rev-vdW-DF2//r²SCAN+rVV10 run on bare ruthenium(0001), triethylaluminium adsorbed on a full inhibitor layer of aniline (bound by aniline → C6H6N* + ½ H2; 1.9 per nm²), less one molecule per cell,, 1.57 nm² cell (remark: not checked against measurements) finished: molecular adsorption energy, E(surface + molecule) − E(surface) − E(molecule) = -2.21 eV
optB88-vdW//r²SCAN+rVV10 run on amorphous SiO2 with 4.1 OH per nm², isopropoxodimethylaluminium adsorbed, 1.45 nm² cell (remark: not checked against measurements; one patch of a glass that a learned potential made; the reference surface relaxed to a lower form; the slab has a lower form) finished: molecular adsorption energy, E(surface + molecule) − E(surface) − E(molecule) = -1.93 eV
rev-vdW-DF2//r²SCAN+rVV10 run on bare W(110), HfI4 adsorbed, 1.13 nm² cell (remark: this method missed its lab check on desorption) finished: molecular adsorption energy, E(surface + molecule) − E(surface) − E(molecule) = -4.93 eV
optB88-vdW//r²SCAN+rVV10 run on TiN (100), bare, bis(ethylcyclopentadienyl)ruthenium adsorbed on a full inhibitor layer of trimethoxy(propyl)silane (bound by Si(nPr)(OMe)3 → SiC5H13O2* + CH3O*; 1.7 per nm²), 1.78 nm² cell (remark: not checked against measurements; its electronic state is in doubt) finished: molecular adsorption energy, E(surface + molecule) − E(surface) − E(molecule) = -0.85 eV
optB88-vdW//r²SCAN+rVV10 run on bare molybdenum(110), butanethiol adsorbed, 1.12 nm² cell (remark: not checked against measurements) finished: molecular adsorption energy, E(surface + molecule) − E(surface) − E(molecule) = -1.84 eV
ωB97M-V//r²SCAN+rVV10 run on amorphous Si3N4 surface with 4.3 NH2 nm⁻² and 4.3 NH nm⁻², Mo(CO)6 adsorbed on a full inhibitor layer of butylamine (bound by BuNH2 → C4H11N*; 1.7 per nm²), less one molecule per cell,, 1.16 nm² cell (remark: not checked against measurements; one patch of a glass that a learned potential made; the slab has a lower form) finished: molecular adsorption energy, E(surface + molecule) − E(surface) − E(molecule) = -0.67 eV
ωB97M-V//r²SCAN+rVV10 run on amorphous HfO2 surface with an OH density of 6.7 nm⁻², (benzene)(1,3-cyclohexadiene)ruthenium adsorbed, 1.19 nm² cell (remark: not checked against measurements; one patch of a glass that a learned potential made) finished: molecular adsorption energy, E(surface + molecule) − E(surface) − E(molecule) = -1.39 eV
rev-vdW-DF2//r²SCAN+rVV10 run on bare C54-TiSi2(001), bis(cyclopentadienyl)ruthenium adsorbed, 1.57 nm² cell (remark: not checked against measurements; includes a rearrangement of the surface; the adsorbed molecule has a nearly broken bond; the slab has a lower form) finished: molecular adsorption energy, E(surface + molecule) − E(surface) − E(molecule) = -2.10 eV